First-principles data

Task: estimate the DFT-PBEsol result for Ni9 Sn2 Zn1 (space group P4/mmm).
Answer: N(E) within ~0.4 eV of E_F 1.062 states/eV per atom, spin polarisation in the vicinity of the Fermi level -20.09 % and highest spin magnetic moment among all atomic sites 0.407 Bohr magnetons

Q: What does rev-vdW-DF2 give for ZrMo2S8 (space group C2/m)?
A: The N(E) within ~0.4 eV of E_F is 0.308 states/eV per atom.

Task: estimate the HSE12s result for MgSc5Ni3Au3 (space group Imm2).
Answer: N(E) within ~0.4 eV of E_F 0.496 states/eV per atom

Task: estimate the DFT-r2SCAN result for Co2 Fe1 Mn1 Pt8 (space group P3̄1m) (constrained to the FeMnCo₂Ni₈ lattice).
Answer: N(E) within ~0.4 eV of E_F 0.699 states/eV per atom, spin polarisation in the vicinity of the Fermi level -7.98 % and highest spin magnetic moment among all atomic sites 2.988 Bohr magnetons

Task: estimate the DFT-r2SCAN result for Cu9 Pd2 Pt1 (space group P4/mmm).
Answer: N(E) within ~0.4 eV of E_F 0.390 states/eV per atom

Q: What does HSEsol give for Co1 Fe3 Ni6 Pd2 (space group P4mm) (+1.5% equibiaxial strain in (110))?
A: The N(E) within ~0.4 eV of E_F is 0.281 states/eV per atom, the spin polarisation in the vicinity of the Fermi level is -23.97 % and the highest spin magnetic moment among all atomic sites is 3.577 Bohr magnetons.

Q: What does DFT (LDA) give for Co2 Si2 Y1 (space group Fmmm) (constrained to the UCo₂Si₂ lattice)?
A: The N(E) within ~0.4 eV of E_F is 0.638 states/eV per atom.

Task: estimate the AM05 result for Ag9 In1 Sn2 (space group P6̄m2).
Answer: N(E) within ~0.4 eV of E_F 0.299 states/eV per atom

Q: What does DFT-PBEsol give for Ca2 Rh1 (space group Pnma)?
A: The N(E) within ~0.4 eV of E_F is 0.494 states/eV per atom, the G_H is 17.25 GPa, the modulus of elasticity (Hill average) is 46.26 GPa, the relative total energy (Fm3̄m phase taken as zero) is -85.24 meV atom⁻¹, the Poisson's ratio (Hill) is 0.340 and the longitudinal sound speed in the polycrystalline material is 4.126 km/s.

Task: estimate the optB88-vdW result for HfTi3Sn2 (space group P3m1).
Answer: N(E) within ~0.4 eV of E_F 0.904 states/eV per atom

Task: estimate the DFT-PBEsol result for Al4 Fe7 Sn1 (space group P3̄m1).
Answer: N(E) within ~0.4 eV of E_F 0.808 states/eV per atom, spin polarisation in the vicinity of the Fermi level -15.29 % and highest spin magnetic moment among all atomic sites 2.242 Bohr magnetons

Task: estimate the DFT-r2SCAN result for B6 Nb5 (space group Cmmm) (+1% equibiaxial strain in (001)).
Answer: N(E) within ~0.4 eV of E_F 0.276 states/eV per atom, strain energy E_s 3.756 meV atom⁻¹ and mean in-plane stress σ_∥ (positive = tensile) 5.608 GPa